Simulation summary

Compound	Space group	System	Functional	Remark	Result
Zr2RuZn	P4/mmm	(110) surface, 11.5 Å film	HSE06	-	electronic density of states near the Fermi level (within about 0.2 eV) 0.410 states/eV per atom
rhombohedral Ti5Mo2C7	R-3m, rhombohedral	-	OFR2	doubtful: it includes the strain energy of another functional's geometry	formation energy -0.76 eV/atom
monoclinic Pt7NiSi8	Pm, monoclinic	Fe_Pt center (site 7 of 7), site fraction 1/14	PBEsol	-	electronic density of states near the Fermi level (within about 0.4 eV) 0.251 states/eV per atom
tetragonal Rh4PdGa5 (101) surface	P4/mmm, tetragonal	11.6 Å thin film	PBEsol	-	electronic density of states near the Fermi level (within about 0.2 eV) 0.479 states/eV per atom
hexagonal Zr5Sn3P	P6_3/mcm, hexagonal	-	BEEF-vdW	-	electronic density of states near the Fermi level (within about 0.4 eV) 0.536 states/eV per atom
rhombohedral Mg2InN	R-3m, rhombohedral	-	r2SCAN	doubtful	average band velocity magnitude at EF 5.768 10⁵ m/s
orthorhombic HfCoSi	Pnma, orthorhombic	-	PBEsol	-	electronic density of states near the Fermi level (within about 0.4 eV) 0.683 states/eV per atom
tetragonal Cs2NiBr5	I4mm, tetragonal	-	r2SCAN	-	V/N 37.9 Å³ per atom
tetragonal CuGa2Te4	I-42m, tetragonal	H_i[0] center, vs. pure elements, 35 atoms/cell	PET-OMat-S (machine-learned potential)	-	formation energy 0.37 eV
tetragonal Hf5Zn3	P4/mmm, tetragonal	-	WC	doubtful: it includes the strain energy of another functional's geometry	formation energy -0.17 eV/atom
orthorhombic Hf2CrN3 (010) surface	Immm, orthorhombic	8.9 Å thin film	WC	doubtful: it includes the strain energy of another functional's geometry	E_surf 1.38 J/m^2
cubic Na10SrSn12	I-43m, cubic	In_Sn center, site fraction 1/24	PBEsol	doubtful	ΔE_sub 0.78 eV
hexagonal Y2Co3Ge (10-10) surface	P6_3/mmc, hexagonal	13.4 Å thin film	HSE12s	-	electronic density of states near the Fermi level (within about 0.2 eV) 0.277 states/eV per atom; spin polarization P close to the Fermi level 22.65 %
rhombohedral Ca3MoO6	R-3, rhombohedral	Ta_Mo center (site 2 of 2), site fraction 1/4	r²SCAN+rVV10	-	net spin magnetization integrated over the cell 1 Bohr magnetons; highest spin moment of any atom 0.126 Bohr magnetons
tetragonal SrTaIr (100) surface	P4/nmm, tetragonal	6.8 Å thin film	r2SCAN	-	avg. NN distance rNN 2.810 Å; film thickness (nucleus to nucleus) 4.821 Å; minimum distance between any two atoms 2.442 Å
Mn3Ga	-	film with its surfaces parallel to the (10-10) planes, ca. 9 Å thick, outermost gallium exchanged for aluminum	r2SCAN	doubtful	vacuum work function 4.68 eV
trigonal Rb2AgCoCl6 (10-10) surface	P-3m1, trigonal	17.8 Å thin film	HSE06	-	calculated E_gap 2.69 eV
CaCu2Si	P63/mmc	-	r²SCAN+D3(BJ)	doubtful	electronic density of states near the Fermi level (within about 0.4 eV) 0.307 states/eV per atom
trigonal Zr2Ta3WC6	P-3m1, trigonal	W_Zr[0] center, 36-atom supercell	r2SCAN	doubtful: the cells may differ in a second way, such as a distortion that only some of them made, so their differences needn't come from the stated change	maximum displacement of a host atom from its unrelaxed position 0.202 Å
Hf5ZrC3O2	P1	-	r2SCAN	-	formation energy -1.68 eV/atom
rhombohedral SnGe6	R-3m, rhombohedral	-	LDA	-	electronic density of states near the Fermi level (within about 0.4 eV) 0.063 states/eV per atom
orthorhombic Ti3Pt2Zn	Pmma, orthorhombic	-	HISS	-	electronic density of states near the Fermi level (within about 0.4 eV) 0.350 states/eV per atom; spin polarization P close to the Fermi level 9.86 %
Pt5PdCu6	P2/m	Al substituting for Pt (next to 8 Cu and 4 Pt), 1 in 10	PET-OMat-S (machine-learned potential)	-	ΔE_sub -1.85 eV
ZrSn4S10	-	P_S center (site 2 of 5) in a sheet, site fraction 1/20	SevenNet-l3i5 (machine-learned potential)	-	ΔE_sub 1.46 eV